Q: What does RPBE//r²SCAN+rVV10 give for the reaction O-H* + HfCl4 → O-HfCl3* + HCl (first ligand exchange) on monoclinic HfO<sub>2</sub>(-111) hydroxylated to 2.3 terminal OH/nm² and 2.3 bridging OH/nm², with 2.3 H<sub>2</sub>O/nm² (1.31 nm² supercell) (remark: not checked against measurements; other bonds change too)?
A: The reaction energy (from the separated reactants to the separated products) is 0.31 eV.

Task: estimate the PBEsol ΔSCF on r²SCAN+rVV10 geometries result for a C atom (bonded to H, 2 C and Ru; one of 4 alike) of intact adsorbed Ru(EtCp)2 on clean W(110) (adsorbate coverage of 0.88 per nm²) (remark: its lab check passed, but had no case like this; partly dissociated, with a bond stretched by over 18%; a charge-transfer final state, so the main line may lie higher).
Answer: core-level C 1s binding energy (from the Fermi level, calibrated to one measured line) 284.68 eV

Q: What does TASK on r²SCAN+rVV10 geometries give for 2H-MoTe2 (P63/mmc) with As on 1% of the Te sites (2.6×10²⁰ cm⁻³) (bulk layered crystal, periodic array of neutral dopants, at the undoped r2SCAN+rVV10 lattice, no spin-orbit coupling) (remark: the same calculation in HSE06 missed its lab check; the sampled k-points may miss some valleys)?
A: The rise of the absorption edge (undoped host with as many holes in jellium) is 0.057 eV, the optical effective mass (undoped host with as many holes in jellium) is 1.10 m_e and the unscreened plasma energy (undoped host with as many holes in jellium) is 0.571 eV.

Q: What does r²SCAN+rVV10 give for antipolar orthorhombic Pbca ZrO<sub>2</sub> with cation fractions of 6.25% magnesium and 12.5% tantalum (0 GPa, Zr<sub>26</sub>Ta<sub>4</sub>Mg<sub>2</sub>O<sub>64</sub> quasirandom supercell, single configuration)?
A: The mean Bader charge of Ta is 3.03 e, the mean Bader charge of Zr is 2.69 e, the mean Bader charge of Mg is 1.78 e and the mean Bader charge of O is -1.34 e.

Task: estimate the rev-vdW-DF2 result for cyclo[C(CH2CH3)CH2CH2CH2CH2] adsorbed on Rh(100).
Answer: shortest bond from adsorbate H to surface Rh 1.96 Å, shortest bond from adsorbate C to surface Rh 2.14 Å, longest C-C bond length within the adsorbate 1.54 Å and longest C-H bond length within the adsorbate 1.15 Å

Q: What does HSE06 ΔSCF on r²SCAN+rVV10 geometries give for a C atom (bonded to H and 2 C; one of 2 alike) of intact adsorbed benzotriazole on clean Si(100)-p(2×2) surface with asymmetric dimers (adsorbate coverage of 0.85 per nm²) (remark: not checked against measurements; less sure, as electrons probably drifted into a level that the hole pulls down)?
A: The core-level C 1s binding-energy shift (relative to C bonded to H and 2 C in gaseous benzotriazole, a mean over 2 such atoms) is -0.51 eV.

Task: estimate the ωB97M-V//ωB97X-D3(BJ) result for the gas-phase dissociation CoCp(thf)⁺ → Co(thf)⁺ + Cp (thf: tetrahydrofuran) (remark: not checked against measurements).
Answer: dissociation energy at 0 K 3.55 eV

Task: estimate the harmonic transition-state theory on rev-vdW-DF2 result for the reaction NbH3Cp2* → NbH2Cp2* + H* on Si-terminated NbSi2(10-12) precovered with 4.9 I per nm² (surface cell area 2.05 nm²) (remark: this method missed its lab check on clean surfaces' barriers; the surface itself rearranges; any barrier to entering the layer is left out; may be too fast, as any rise to the separated fragments isn't counted).
Answer: log10 of the reaction probability per collision from the gas (300 °C, if the layer doesn't block it) -2.0

Q: What does r²SCAN+rVV10//rev-vdW-DF2 give for an adlayer of dmap on Al/Cu-terminated θ-CuAl2(101) (1.41 nm² cell, dmap: 1-dimethylamino-2-propoxide) (remark: not checked against measurements)?
A: The mean formation energy per adsorbate (0.7 per nm², against CH4(g), H2O(g), NH3(g) and H2(g)) is 2.88 eV, the mean formation energy per adsorbate (1.4 per nm², against CH4(g), H2O(g), NH3(g) and H2(g)) is 3.09 eV, the mean formation energy per adsorbate (2.1 per nm², against CH4(g), H2O(g), NH3(g) and H2(g)) is 3.25 eV and the mean formation energy per adsorbate (4.3 per nm², against CH4(g), H2O(g), NH3(g) and H2(g)) is 3.68 eV.

Task: estimate the r²SCAN+rVV10 result for EtOH adsorbed on AlN(10-10), with one F on each top Al and one H on each top N (non-dissociative adsorption, θ = 1.08 nm⁻²).
Answer: shortest hydrogen bond (N-H···O, from the surface's H to the acceptor) 2.05 Å and largest change in C-O bond length on adsorption 0.014 Å

Q: What does rev-vdW-DF2 give for the band of the Si-N stretch of NH2 bonded to Si (mixed with the motion of the slab's own bonds; 7 modes per cell) at the reacting site before the step N-H* + HfCl4 → N-HfCl3* + HCl on α-cristobalite SiO<sub>2</sub>(101) at a coverage of 4.9 NH<sub>2</sub> nm⁻² (cell area 1.6 nm²) (remark: one of several forms of this termination)?
A: The mean length of the stretching bonds is 1.719 Å.

Task: estimate the ωB97X-D3(BJ) result for the protolytic elimination of HCl from Sn(CH<sub>3</sub>O)<sub>2</sub>Cl<sub>2</sub> + CH<sub>3</sub>OH to form Sn(CH<sub>3</sub>O)<sub>3</sub>Cl in the gas phase.
Answer: Sn-O distance (new bond in the first product) 1.93 Å, Sn-O Mayer bond order (new bond in the first product) 0.95, Hirshfeld charge on the Sn in the first product 0.75 e, H-Cl distance (new bond in the second product) 1.28 Å and H-Cl Mayer bond order (new bond in the second product) 0.99

Q: What does DFT-HSE06 give for Nb on In's site in In3AlAs4 (P-43m) (an ordered alloy) (remark: a charge may not be stable)?
A: The highest stable charge is 2 e.

Q: What does DFT-r2SCAN give for an In atom (bonded to 6 O; 3.72 Å from the defect) at interstitial H (charge -1; as H on metal; nearest metals In at 1.9 Å, In at 2.0 Å, Zn at 2.9 Å, In at 3.1 Å and In at 3.1 Å) in amorphous InZnO_x (In/Zn = 2/1) (remark: such values missed their lab check, which had only other elements; a learned potential made the glass; usually not the lowest form at this charge; the sign means little, as η is near 1)?
A: The quadrupole coupling C_Q of ¹¹⁵In is 199 MHz and the field-gradient asymmetry η is 0.90.

Task: estimate the r²SCAN+rVV10//rev-vdW-DF2 result for the reaction Ti(N(CH3)2)3(Cp)* → Ti(N(CH3)2)2(Cp)* + N(CH3)2* on Si-terminated C54-TiSi2(111) precovered with 4.4 I per nm² (surface cell area 1.82 nm²) (remark: the same calculation in rev-vdW-DF2 missed its lab check on clean surfaces' barriers; the layer rearranges into a higher form than its reference, and a lower one may exist; it binds differently on the clean surface).
Answer: energy of the transition state less that on the clean surface, both relative to the gas 1.00 eV

Q: What does r²SCAN ΔSCF on r²SCAN+rVV10 geometries give for a Ta atom (in C10H29N5Ta; bonded to 5 N, and to N of the surface) of reacted Ta(NMe2)5 (split into C8H23N4Ta (on N and Si), H (on N) and C2H6N (on Si)) on bare (0001)-oriented β-Si<sub>3</sub>N<sub>4</sub> surface (adsorbate coverage of 0.67 per nm²) (remark: not checked against measurements; the surface is metastable, as it has a lower form; other products may be lower; less sure for a transition metal in a compound)?
A: The core-level Ta 4f7/2 binding-energy shift (relative to Ta bonded to 5 N in gaseous Ta(NMe2)5) is 1.97 eV, the initial-state part of the Ta 4f7/2 shift (relative to Ta bonded to 5 N in gaseous Ta(NMe2)5) is 3.15 eV and the final-state (screening) part of the Ta 4f7/2 shift (relative to Ta bonded to 5 N in gaseous Ta(NMe2)5) is -1.18 eV.

Task: estimate the binary-encounter-Bethe (BEB) theory on Hartree-Fock orbitals with an ωB97M-V threshold result for gaseous B(NMe2)2 (name: bis(dimethylamido)boron) (remark: this method missed its lab check).
Answer: peak total electron-impact ionization cross section 17.3 Å²

Q: What does CCSD(T) with a fixed core hole on r²SCAN+rVV10 geometries give for a C atom (bonded to 3 H and Cl) of gaseous chloromethane (CH3Cl) (free molecule)?
A: The core-level C 1s binding-energy shift (relative to C bonded to 4 H in gaseous CH4) is 1.60 eV.

Task: estimate the PBEsol ΔSCF on r²SCAN+rVV10 geometries result for a Si atom (bonded to 4 O) of intact adsorbed Si(OEt)4 on Mo(110), with half a layer of O in threefold hollows (2×1) (coverage 0.89 per nm²) (remark: not checked against measurements; at best metastable, as a reacted form is lower).
Answer: core-level Si 2p3/2 binding-energy shift (relative to Si bonded to 4 O in gaseous Si(OEt)4, after adding the adsorbate-free surface's work function) 0.56 eV

Q: What does DD-PBE0 on HSE06 geometries give for a carbon dopant on an oxygen site (C<sub>O</sub>) in rutile tin(IV) oxide (P4<sub>2</sub>/mnm, No. 136) (charge +3, spin 1/2, about C1 symmetry, nucleus: Sn with 4 O at 1.96 to 2.12 Å and 1 C at 2.18 Å, 2.18 Å from the atom with the most spin) (remark: this charge is never the stable one; a lower, rearranged state exists; the isotropic part lacks core polarization)?
A: The isotropic ¹¹⁹Sn hyperfine coupling a is -2633 MHz and the axial ¹¹⁹Sn hyperfine coupling b (A∥ = a + 2b) is -82.5 MHz.

Task: estimate the r²SCAN ΔSCF on r²SCAN+rVV10 geometries result for an O atom (bonded to C and Si; O-C 1.44 Å, O-Si 1.61 Å; one of 2 alike) of intact adsorbed Si(OEt)4 on bare Al(111) (coverage 0.91 per nm²) (remark: its lab check passed, but had no case like this; the hole is probably overscreened in this small cell).
Answer: core-level O 1s binding energy (from the Fermi level, calibrated to one measured line) 533.62 eV

Q: What does DD-r²SCAN give for a selenium dopant on an oxygen site (Se<sub>O</sub>) in bixbyite diindium trioxide (spin magnetic moments of 1 and 0 μB in charge states +5 and +4, respectively) (remark: it has rearranged away from the named sites; one charge is never the lowest (negative U); an unsure charge correction; the host also self-traps holes; such barriers missed their lab check, and real ones can be far lower)?
A: The classical capture barrier from the configuration-coordinate curves (hole capture at charge +4) is 0.05 eV and the Marcus capture barrier (hole capture at charge +4) is 0.05 eV.

Task: estimate the DFT-r2SCAN result for an O atom (bonded to 2 In and 1 Ga at 1.91 to 2.12 Å) (the lower in coupling of 2 such) in amorphous InGaO_x (In/Ga = 1/1) (quenched, defect-free, sample ID 8) (remark: such values missed their lab check; a learned potential made the glass).
Answer: quadrupole coupling C_Q of ¹⁷O 3.80 MHz and field-gradient asymmetry η 0.61

Task: estimate the DFT-r2SCAN result for an O atom (neighbours Ga at 1.82 Å (which has 4 O), Ga at 1.84 Å (4 O), Zn at 1.96 Å (3 O); 2.49 Å from the defect) at an O vacancy with one H 2.9 Å away (charge 0; as H on metal; the missing O was bonded to 1 Ga and 3 Zn; the metals nearest to the vacant site are Zn at 1.7 Å, Zn at 1.9 Å, Ga at 3.4 Å, Zn at 3.4 Å and Ga at 3.6 Å) in amorphous GaZnO_x (Ga/Zn = 1/2) (remark: not checked against measurements; a learned potential made the glass; this form is never the stable one in HSE06).
Answer: isotropic ¹⁷O hyperfine coupling -49.7 MHz, principal ¹⁷O hyperfine value (smallest in size) -44.5 MHz, principal ¹⁷O hyperfine value (middle in size) -44.6 MHz and principal ¹⁷O hyperfine value (largest in size) -60.0 MHz